{"formula": "magnesium zinc selenide MgZn7Se8", "sg": "#216", "case": "Ge_Se, ordered alloy, 16e site, 4 Zn neighbours at a mean 2.47 Å, pure elements as reservoirs", "xc": "r2SCAN with HSE06 band edges", "remark": "not checked against measurements", "formation energy (E_F = E_g/2) [eV]": 3.99, "equilibrium charge state for a mid-gap Fermi level [e]": 0.00}
{"formula": "indium aluminum phosphide InAl3P4", "sg": "#215", "case": "Cr_Al, ordered alloy, elemental reference states for all atomic chemical potentials", "xc": "HSE06", "remark": "a hybrid suits this metal reservoir poorly; not checked against measurements", "formation energy (E_F = E_g/2) [eV]": 1.73, "equilibrium charge state for a mid-gap Fermi level [e]": 0.00, "energy of formation for net charge +1 with the electron chemical potential at the VBM [eV]": 1.45, "energy of formation for net charge 0 with the electron chemical potential at the VBM [eV]": 1.73, "energy of formation for net charge -1 with the electron chemical potential at the VBM [eV]": 3.00, "energy of formation for net charge -2 with the electron chemical potential at the VBM [eV]": 5.39}
{"formula": "magnesium zinc selenide MgZn3Se4", "sg": "#215", "case": "C_i, ordered alloy, elemental reference states for all atomic chemical potentials", "xc": "HSE06", "remark": "a lower state may be missing; not checked against measurements", "formation energy (E_F = E_g/2) [eV]": 5.56, "equilibrium charge state for a mid-gap Fermi level [e]": 1, "energy of formation for net charge +2 with the electron chemical potential at the VBM [eV]": 3.75, "energy of formation for net charge +1 with the electron chemical potential at the VBM [eV]": 4.25, "energy of formation for net charge 0 with the electron chemical potential at the VBM [eV]": 5.61, "energy of formation for net charge -1 with the electron chemical potential at the VBM [eV]": 7.62}
{"formula": "HfZrO4", "sg": "P21", "case": "interstitial Cr, an ordered alloy, with the pure elements as reservoirs", "xc": "HSE06", "remark": "a lower state may be missing; a hybrid suits this metal reservoir poorly; not checked against measurements", "formation energy (E_F = E_g/2) [eV]": 1.33, "equilibrium charge state for a mid-gap Fermi level [e]": 3, "energy of formation for net charge +4 with the electron chemical potential at the VBM [eV]": -8.06, "energy of formation for net charge +3 with the electron chemical potential at the VBM [eV]": -7.28, "energy of formation for net charge +2 with the electron chemical potential at the VBM [eV]": -3.73, "energy of formation for net charge +1 with the electron chemical potential at the VBM [eV]": 0.35}
{"formula": "gallium aluminum phosphide GaAl3P4", "sg": "#215", "case": "Ce_Ga, ordered alloy, elemental reference states for all atomic chemical potentials", "xc": "HSE06", "remark": "a hybrid suits this metal reservoir poorly; not checked against measurements", "formation energy (E_F = E_g/2) [eV]": -0.56, "equilibrium charge state for a mid-gap Fermi level [e]": 0.00, "energy of formation for net charge 0 with the electron chemical potential at the VBM [eV]": -0.56}
{"formula": "Ge4Se3S", "sg": "#2", "case": "Pb_Ge, chemically ordered alloy, 2i position bonded to 1 sulfur and 2 selenium atoms at 2.53 Å on average, referenced to the pure elemental phases", "xc": "r2SCAN+rVV10 with HSE06 band edges", "remark": "not checked against measurements", "formation energy (E_F = E_g/2) [eV]": -0.76, "equilibrium charge state for a mid-gap Fermi level [e]": 0.00}
{"formula": "HfSiO4", "sg": "I41/amd", "case": "Sc on Hf's site, with the pure elements as reservoirs", "xc": "rev-vdW-DF2 with HSE06 band edges", "remark": "not checked against measurements", "formation energy (E_F = E_g/2) [eV]": 0.55, "equilibrium charge state for a mid-gap Fermi level [e]": -1}
{"formula": "luzonite-type Ga3AlAs4", "case": "I_As, ordered alloy, elemental reference states for all atomic chemical potentials", "xc": "rev-vdW-DF2 with HSE06 band edges", "remark": "not checked against measurements", "formation energy (E_F = E_g/2) [eV]": 1.84, "equilibrium charge state for a mid-gap Fermi level [e]": 2}
{"formula": "magnesium cadmium telluride Mg3CdTe4", "sg": "#215", "case": "Si_i, ordered alloy, elemental reference states for all atomic chemical potentials", "xc": "r2SCAN+rVV10 with HSE06 band edges", "remark": "a lower state may be missing; not checked against measurements", "formation energy (E_F = E_g/2) [eV]": 3.27, "equilibrium charge state for a mid-gap Fermi level [e]": 1}
{"formula": "trigonal yttrium oxyfluoride", "case": "Sr_Y, each chemical potential set to the energy per atom of the pure element", "xc": "HSE06", "remark": "a hybrid suits this metal reservoir poorly; not checked against measurements", "formation energy (E_F = E_g/2) [eV]": 2.62, "equilibrium charge state for a mid-gap Fermi level [e]": -1, "energy of formation for net charge +2 with the electron chemical potential at the VBM [eV]": 2.68, "energy of formation for net charge +1 with the electron chemical potential at the VBM [eV]": 3.32, "energy of formation for net charge -1 with the electron chemical potential at the VBM [eV]": 5.94}
{"formula": "gallium aluminum phosphide Ga3AlP4", "sg": "#215", "case": "Co_Al, ordered alloy, elemental reference states for all atomic chemical potentials", "xc": "r2SCAN with HSE06 band edges", "remark": "not checked against measurements", "formation energy (E_F = E_g/2) [eV]": 1.65, "equilibrium charge state for a mid-gap Fermi level [e]": -1}
{"formula": "scandium aluminum nitride ScAl7N8", "sg": "#8", "case": "K_Sc, ordered alloy, elemental reference states for all atomic chemical potentials", "xc": "r2SCAN with HSE06 band edges + a polaron self-interaction correction", "remark": "not converged with the cell's size; not checked against measurements", "formation energy (E_F = E_g/2) [eV]": 8.71, "equilibrium charge state for a mid-gap Fermi level [e]": -1}
{"formula": "zinc selenide", "case": "Pt_Zn, each chemical potential set to the energy per atom of the pure element", "xc": "r2SCAN with HSE06 band edges", "remark": "not checked against measurements", "formation energy (E_F = E_g/2) [eV]": 2.90, "equilibrium charge state for a mid-gap Fermi level [e]": 0.00}
{"formula": "Al4Sb3As", "sg": "#215", "case": "Mg_Al, ordered alloy, elemental reference states for all atomic chemical potentials", "xc": "r2SCAN+rVV10 with HSE06 band edges", "remark": "not checked against measurements", "formation energy (E_F = E_g/2) [eV]": 0.13, "equilibrium charge state for a mid-gap Fermi level [e]": -1}
{"formula": "Al7BN8", "sg": "Cm", "case": "Pd on Al's site, an ordered alloy, on the 4b site with 4 N neighbours at a mean 1.90 Å, in the growth that favours it most, with chemical potentials relative to the elements of -0.13 eV for Pd and -2.23 eV for Al", "xc": "r2SCAN with HSE06 band edges", "remark": "the host itself is unstable; the chemical potentials are unsure; not checked against measurements", "formation energy (E_F = E_g/2) [eV]": 4.59}
{"formula": "BiSbTe3", "sg": "#10", "case": "Sn_Te, ordered alloy, 2n, first shell of 1 Sb plus 2 Bi averaging 3.04 Å, elemental-reservoir limit with zero chemical potential offsets", "xc": "rev-vdW-DF2 with HSE06 band edges", "remark": "an unsure finite-size correction; not checked against measurements", "formation energy (E_F = E_g/2) [eV]": 0.85, "equilibrium charge state for a mid-gap Fermi level [e]": -2}
{"formula": "2H-molybdenum diselenide", "sg": "#194", "case": "Bi_Se, each chemical potential set to the energy per atom of the pure element", "xc": "HSE06", "remark": "not checked against measurements", "formation energy (E_F = E_g/2) [eV]": 1.93, "equilibrium charge state for a mid-gap Fermi level [e]": -1, "energy of formation for net charge 0 with the electron chemical potential at the VBM [eV]": 2.41, "energy of formation for net charge -1 with the electron chemical potential at the VBM [eV]": 2.63}
{"formula": "Zn4SeS3", "sg": "#215", "case": "H_i, ordered alloy, elemental reference states for all atomic chemical potentials", "xc": "r2SCAN with HSE06 band edges", "remark": "a lower state may be missing; not checked against measurements", "formation energy (E_F = E_g/2) [eV]": 1.24, "equilibrium charge state for a mid-gap Fermi level [e]": 1}
{"formula": "B-niobium(V) oxide", "case": "Re_Nb, each chemical potential set to the energy per atom of the pure element", "xc": "r2SCAN with HSE06 band edges", "remark": "not checked against measurements", "formation energy (E_F = E_g/2) [eV]": 3.27, "equilibrium charge state for a mid-gap Fermi level [e]": 2}
{"formula": "aluminum antimonide", "case": "Mn_i, each chemical potential set to the energy per atom of the pure element", "xc": "rev-vdW-DF2 with HSE06 band edges", "remark": "a lower state may be missing; not checked against measurements", "formation energy (E_F = E_g/2) [eV]": 2.08, "equilibrium charge state for a mid-gap Fermi level [e]": 1}
{"formula": "hexagonal lanthana", "case": "Au_La, each chemical potential set to the energy per atom of the pure element", "xc": "r2SCAN with HSE06 band edges", "remark": "not checked against measurements", "formation energy (E_F = E_g/2) [eV]": 8.53, "equilibrium charge state for a mid-gap Fermi level [e]": -2}
{"formula": "MgZnO2", "sg": "Pmc21", "case": "K on Zn's site, an ordered alloy, with the pure elements as reservoirs", "xc": "HSE06", "remark": "not checked against measurements", "formation energy (E_F = E_g/2) [eV]": 3.08, "equilibrium charge state for a mid-gap Fermi level [e]": -1, "energy of formation for net charge +1 with the electron chemical potential at the VBM [eV]": 3.65, "energy of formation for net charge 0 with the electron chemical potential at the VBM [eV]": 4.08, "energy of formation for net charge -1 with the electron chemical potential at the VBM [eV]": 5.01}
{"formula": "silicon carbodiimide nitride", "sg": "#41", "case": "Mn_Si, each chemical potential set to the energy per atom of the pure element", "xc": "rev-vdW-DF2 with HSE06 band edges", "remark": "not checked against measurements", "formation energy (E_F = E_g/2) [eV]": 3.23, "equilibrium charge state for a mid-gap Fermi level [e]": -1}
{"formula": "indium aluminum arsenide InAl3As4", "sg": "#215", "case": "Bi_In, ordered alloy, elemental reference states for all atomic chemical potentials", "xc": "HSE06", "remark": "not checked against measurements", "formation energy (E_F = E_g/2) [eV]": 2.16, "equilibrium charge state for a mid-gap Fermi level [e]": 0.00, "energy of formation for net charge +2 with the electron chemical potential at the VBM [eV]": 0.59, "energy of formation for net charge +1 with the electron chemical potential at the VBM [eV]": 1.13, "energy of formation for net charge 0 with the electron chemical potential at the VBM [eV]": 2.16}